Calculated properties

chalcopyrite AgAlTe2, uniaxial strain ε = -0.8% along [110]; PET-OMAD-S (machine-learned potential); strain-induced change in total energy 0.306 meV/atom; uniaxial stress (tension positive) -0.399 GPa
Sb3GaSe2S2Te2 (space group Cm, #8); PET-OMAD-S+D3(BJ) (machine-learned potential); cell volume per atom 25.0 Å3/atom
Ti3GaC (space group Pm-3m, #221); HSE06 hybrid DFT; D(E) averaged from about 0.2 eV below to about 0.2 eV above EF 0.443 states/eV per atom; VRH shear modulus G 112.8 GPa; polycrystalline Young's modulus (Hill) 278.0 GPa; C11 369.9 GPa; C12 74.64 GPa; C44 94.15 GPa
MoPtNi2 (space group I4/mmm); DFT (PBEsol) (remark: doubtful); c-axis unscreened plasma energy 2.838 eV
NaZnBN2 (space group I-4m2); DFT (PBEsol); average ε∞ 3.884; mean long-wavelength refractive index 1.971
HfTaB2 (space group Amm2, #38); PET-OMAD-S (machine-learned potential); formation energy per atom -0.84 eV atom⁻¹
LaIr2B2N (space group I4/mmm, #139), uniaxial strain ε = +0.8% along [001]; optB88-vdW; D(E) averaged from about 0.2 eV below to about 0.2 eV above EF 0.186 states/eV per atom; strain-induced change in total energy 0.469 meV/atom; uniaxial stress (tension positive) 1.734 GPa
NaHgSbSe4 (space group I-4, #82); r2SCAN meta-GGA; directionally averaged hole effective mass (harmonic mean) 1.320 m_e
Mo2MnVPt4 (space group Cmmm, #65); DFT-LDA; D(E) averaged from about 0.2 eV below to about 0.2 eV above EF 0.893 states/eV per atom; spin polarization near the Fermi level 9.97 %; largest on-site spin moment 2.695 μB
LaIrZn (space group P-6m2); DFT-LDA; D(E) averaged from about 0.2 eV below to about 0.2 eV above EF 0.453 states/eV per atom
Ga4NP2As (space group Cm, #8), ε_biax = -1.2% in the (001) plane; GFN1-xTB (tight binding) (remark: without LO-TO splitting); maximum zone-center phonon frequency (no LO-TO splitting) 398 cm⁻¹
Ca2ScAuO6 (space group Fm-3m); Hartree-Fock; cell volume per atom 12.6 Å3/atom